Formula & Symmetry & Case & Method & Result \\
\hline
La2IrPd3Sb4 & P-4m2 & - & r2SCAN & average interband dielectric loss factor ε″ over the 800–2500 nm band 33 \\
Y4Ir3 & R-3m & - & r2SCAN & volume 22.4 Å³/atom \\
SrCaPb & Pnma & - & r2SCAN shifted to the HSE06 gap + spin-orbit coupling & calculated optical absorption onset relative to Eg 0.28 eV; absorption threshold for vertical transitions at α = 10 μm⁻¹ 1.24 eV; optical absorption coefficient for vertical transitions at a wavelength of 589 nm 58 per μm; ideal solar cell efficiency η (thickness L = 0.5 μm, direct absorption) 10.8 % \\
Y2Pd3GaSn4 & P-4m2 & Sn-119 Mossbauer data & r2SCAN & site-averaged isomer shift δIS (CaSnO3 or SnO2 reference) 1.66 mm/s \\
CdTlSb & Pnma & - & r2SCAN+rVV10 & ε′(633 nm) 22; imaginary dielectric function ε2(633 nm) 29 \\
Ba3LaInSe6 & R-3c & - & r2SCAN+rVV10 & occupation n_5p per Ba atom 6.0; Ba 5p-band center vs. VBM (occupied states) -12.24 eV; occupation n_5d per La atom 1.8; occupation n_4f per La atom 0.2; La 4f-band center vs. VBM (occupied states) -0.86 eV; occupation n_5s per In atom 1.0 \\
Mn2Ni9Ir & P4/mmm & - & r2SCAN & bare plasma frequency ωpl 5.44 eV; root-mean-square Fermi velocity 4.52 ×10⁵ m/s; bulk resistivity × electron mean free path 9.46 ×10⁻¹⁶ Ω m²; minimum plasma energy ħω_p 5.03 eV; largest intraband plasma frequency 5.63 eV; product of bulk resistivity and mean free path (ρ0λ) along the optimal axis 8.19 ×10⁻¹⁶ Ω m² \\
CsMnP2S7 & C2 & - & r2SCAN+rVV10 & spin polarisation of the current 100 % \\
Co5GaAl2B2 & P4/mbm & - & r2SCAN & shortest Co–B bond length 1.99 Å; shortest Co–Ga bond length 2.39 Å; shortest Al–B bond length 2.41 Å \\
Eu(OH)Cl & P63mc & Eu-151 Mossbauer data & r2SCAN & Eu isomer shift relative to EuF3 -13.2 mm/s; quadrupolar coupling constant at the Eu nucleus 19.02 mm/s; Eu-site Vzz 15.1 ×10²¹ V/m²; EFG asymmetry (Eu) 0.00 \\
Ge4SiS6 & Cc & - & r2SCAN+rVV10 & second-order elastic constant C44 6.4 GPa; second-order elastic constant C55 10.5 GPa; second-order elastic constant C66 5.2 GPa; second-order elastic constant C15 -3.4 GPa; second-order elastic constant C25 -0.9 GPa; second-order elastic constant C35 -7.2 GPa \\
NiPt6Si2 & C2/m & - & r2SCAN & ρλ figure of merit along the worst transport axis 15.4 ×10⁻¹⁶ Ω m² \\